- Hf2ZrO6 (P-3m1): MACE-MPA-0 (machine-learned potential) volume 11 Å³ per atom